First-principles data

We ran rev-vdW-DF2 on an ordered monolayer of the alcohol C12H26O (R-OH → RO* + ½ H2, R = dodecyl) on unfunctionalized NiAl(110) (4.33 molecules per nm², 1 per cell) (remark: not checked against measurements) and found that its energy change per molecule on reaction of the gas with the uncoated surface (negative if energy is released) is -1.91 eV, its SAM formation energy per area vs the unfunctionalized surface and gas-phase precursor (favorable when negative) is -8.3 eV/nm² and its Φ_bare is 4.90 eV. When an ordered monolayer of the carboxylic acid C12H22O2 (R-COOH → RCOO* + ½ H2, R = undec-10-enyl) on bare Ir(111) (5.24 molecules per nm², 1 per cell) is calculated with optB88-vdW on rev-vdW-DF2 geometries (remark: not checked against measurements; a thicker slab probably binds a little more strongly), the energy change per molecule on reaction of the gas with the uncoated surface (negative if energy is released) is -1.98 eV. We ran optB88-vdW on rev-vdW-DF2 geometries on an ordered monolayer of the alcohol C12H26O (R-OH → RO* + ½ H2, R = dodecyl) on bare Cu(100) surface (3.94 molecules per nm², 1 per cell) (remark: not checked against measurements) and found that its energy change per molecule on reaction of the gas with the uncoated surface (negative if energy is released) is -1.78 eV. When an ordered monolayer of the silanetriol C4H12O3Si (O-H* + R-Si(OH)3 → O-Si(OH)2R* + H2O, R = butyl) on hydroxyl-covered m-ZrO2(-111) bearing 4.5 bridging OH/nm² (4.51 molecules per nm², 2 per cell) is calculated with r2SCAN+rVV10 on rev-vdW-DF2 geometries (remark: not checked against measurements; the silanes aren't cross-linked; includes a rearrangement of the surface), the energy change per molecule on reaction of the gas with the uncoated surface (negative if energy is released) is -1.41 eV. We ran rev-vdW-DF2 on an ordered monolayer of the alcohol C12H26O (R-OH → RO* + ½ H2, R = dodecyl) on bare Rh(111) surface (4.02 molecules per nm², 1 per cell) (remark: not checked against measurements) and found that its energy change per molecule on reaction of the gas with the uncoated surface (negative if energy is released) is -1.28 eV, its SAM formation energy per area vs the unfunctionalized surface and gas-phase precursor (favorable when negative) is -5.1 eV/nm² and its Φ_bare is 5.47 eV. When an ordered monolayer of the aminosilane C22H49NSi (O-H* + R-SiMe2(NMe2) → O-SiMe2R* + HNMe2, R = octadecyl) on hydroxylated α-Al2O3(1-102), with 4.1 terminal OH and 4.1 bridging OH per nm² (2.74 molecules per nm², 2 per cell) is calculated with rev-vdW-DF2 (remark: not checked against measurements), the energy change per molecule on reaction of the gas with the uncoated surface (negative if energy is released) is -2.10 eV and the SAM formation energy per area vs the unfunctionalized surface and gas-phase precursor (favorable when negative) is -5.8 eV/nm². When an ordered monolayer of the thiol C4H10S (R-SH → RS* + H*, R = butyl, H* on a surface anion) on unfunctionalized RuO2(110) (2.55 molecules per nm², 1 per cell) is calculated with rev-vdW-DF2 (remark: not checked against measurements; r2SCAN+rVV10's magnetism here may be an artefact; without spin, though the layer may be magnetic), the energy change per molecule on reaction of the gas with the uncoated surface (negative if energy is released) is -2.61 eV and the SAM formation energy per area vs the unfunctionalized surface and gas-phase precursor (favorable when negative) is -6.6 eV/nm². When an ordered monolayer of the carboxylic acid C13H26O2 (R-COOH → RCOO* + H*, R = dodecyl, H* on a surface anion) on bare tetragonal SrTiO3(001), TiO2-ended (4.95 molecules per nm², 3 per cell) is calculated with BEEF-vdW on rev-vdW-DF2 geometries (remark: not checked against measurements), the energy change per molecule on reaction of the gas with the uncoated surface (negative if energy is released) is -2.15 eV. We ran BEEF-vdW on rev-vdW-DF2 geometries on an ordered monolayer of the amine C6H7N (R-NH2 → RNH2*, R = phenyl) on bare Ti(0001) (3.85 molecules per nm², 2 per cell) (remark: not checked against measurements; r2SCAN+rVV10's magnetism here may be an artefact; not every molecule is bonded to the surface; a ring has leant over, and binds through its carbons; without spin, though the layer may be magnetic) and found that its energy change per molecule on reaction of the gas with the uncoated surface (negative if energy is released) is -1.70 eV. When an ordered monolayer of the alkyne C6H10 (R-C≡CH → RCC* + ½ H2, R = butyl) on bare Au(111) (5.49 molecules per nm², 2 per cell) is calculated with r2SCAN+rVV10 on rev-vdW-DF2 geometries (remark: not checked against measurements; without the herringbone reconstruction), the energy change per molecule on reaction of the gas with the uncoated surface (negative if energy is released) is -0.09 eV and the Φ_bare is 5.28 eV. We ran BEEF-vdW on rev-vdW-DF2 geometries on an ordered monolayer of the alcohol C10H5F17O (R-OH → RO* + H*, R = 1H,1H,2H,2H-perfluorodecyl, H* on a surface anion) on adsorbate-free rutile-type GeO2(110) (2.24 molecules per nm², 2 per cell) (remark: not checked against measurements; sensitive to the slab's thickness) and found that its energy change per molecule on reaction of the gas with the uncoated surface (negative if energy is released) is -1.82 eV. When an ordered monolayer of C6H6O (R-OH → RO* + ½ H2, R = phenyl) on bare Ag(111) surface (4.63 molecules per nm², 2 per cell) is calculated with BEEF-vdW on rev-vdW-DF2 geometries (remark: not checked against measurements), the energy change per molecule on reaction of the gas with the uncoated surface (negative if energy is released) is 0.08 eV and the Φ_bare is 4.65 eV. We ran optB88-vdW on rev-vdW-DF2 geometries on an ordered monolayer of the carboxylic acid C13H10O2 (R-COOH → RCOO* + ½ H2, R = biphenyl-4-yl) on bare Ta(110) surface (5.21 molecules per nm², 2 per cell) (remark: not checked against measurements; a carboxylate has bent over, and binds through its carbon too) and found that its energy change per molecule on reaction of the gas with the uncoated surface (negative if energy is released) is -3.67 eV. We ran r2SCAN+rVV10 on rev-vdW-DF2 geometries on an ordered monolayer of the silanetriol C11H27NO3Si (O-H* + R-Si(OH)3 → O-Si(OH)2R* + H2O, R = 11-aminoundecyl) on β-Si3N4(0001) with 6.0 OH and 6.0 NH per nm² (2 molecules per nm², 1 per cell) (remark: not checked against measurements; the silanes aren't cross-linked; the uncoated surface has a lower, rebuilt form) and found that its energy change per molecule on reaction of the gas with the uncoated surface (negative if energy is released) is -1.62 eV. When an ordered monolayer of C6H6O (R-OH → RO* + H*, R = phenyl, H* on a surface anion) on clean hexagonal La2O3(0001) slab (3.74 molecules per nm², 2 per cell) is calculated with r2SCAN+rVV10 on rev-vdW-DF2 geometries (remark: not checked against measurements; includes a rearrangement of the surface), the energy change per molecule on reaction of the gas with the uncoated surface (negative if energy is released) is -2.02 eV. We ran rev-vdW-DF2 on an ordered monolayer of the carboxylic acid C5H10O2 (R-COOH → RCOO* + ½ H2, R = butyl) on bare Al(111) surface (3.63 molecules per nm², 1 per cell) (remark: not checked against measurements; a thicker slab binds a little more weakly) and found that its energy change per molecule on reaction of the gas with the uncoated surface (negative if energy is released) is -2.08 eV and its SAM formation energy per area vs the unfunctionalized surface and gas-phase precursor (favorable when negative) is -7.6 eV/nm².